First-principles data

## SrCa2V2O8 (space group R-3m)
DFT (r2SCAN) results
remark: has imaginary modes
most imaginary phonon frequency: -143 cm-1
highest phonon frequency: 966 cm-1
highest longitudinal phonon frequency at gamma: 966 cm-1

## Y2Hf2O5S2 (space group I4/mmm)
DFT (r2SCAN) results
remark: has imaginary modes
most imaginary phonon frequency: -36 cm-1
highest phonon frequency: 957 cm-1
highest longitudinal phonon frequency at gamma: 957 cm-1

## SrAu2GeSe2S2 (space group C2)
r²SCAN+rVV10 results
remark: has imaginary modes
most imaginary phonon frequency: -37 cm-1
highest phonon frequency: 376 cm-1
highest longitudinal phonon frequency at gamma: 376 cm-1

## Na2Fe(HPO3)2 (space group Pnma)
r²SCAN+U results
remark: has imaginary modes
most imaginary phonon frequency: -56 cm-1
highest phonon frequency: 2497 cm-1
highest longitudinal phonon frequency at gamma: 2497 cm-1

## Ag2BiZnF8 (space group P2/m)
DFT (r2SCAN) results
remark: has imaginary modes
most imaginary phonon frequency: -77 cm-1

## SrLuCuS3 (space group Cmcm)
DFT (r2SCAN) results
remark: has imaginary modes
most imaginary phonon frequency: -12 cm-1
highest phonon frequency: 308 cm-1

## MgFeSi2O6 (space group C2/c)
r²SCAN+U results
remark: has imaginary modes
most imaginary phonon frequency: -67 cm-1
highest phonon frequency: 1147 cm-1
highest longitudinal phonon frequency at gamma: 1130 cm-1

## YCuW2O8 (space group P-1)
DFT (r2SCAN) results
remark: has imaginary modes
most imaginary phonon frequency: -18 cm-1
highest phonon frequency: 923 cm-1
highest longitudinal phonon frequency at gamma: 917 cm-1

## Ag3Bi3ZrSe8 (space group R-3m)
r²SCAN+rVV10 results
remark: has imaginary modes
most imaginary phonon frequency: -22 cm-1
highest phonon frequency: 198 cm-1
highest longitudinal phonon frequency at gamma: 194 cm-1

## BaCo2F6 (space group P-31m)
r²SCAN+U results
remark: has imaginary modes
most imaginary phonon frequency: -16 cm-1
highest phonon frequency: 459 cm-1
highest longitudinal phonon frequency at gamma: 459 cm-1

## Bi6MoO12 (space group R-3)
DFT (r2SCAN) results
remark: has imaginary modes
most imaginary phonon frequency: -26 cm-1
highest phonon frequency: 777 cm-1

## CuSeF6 (space group P-1)
DFT (r2SCAN) results
remark: has imaginary modes
most imaginary phonon frequency: -337 cm-1
highest phonon frequency: 568 cm-1
highest longitudinal phonon frequency at gamma: 568 cm-1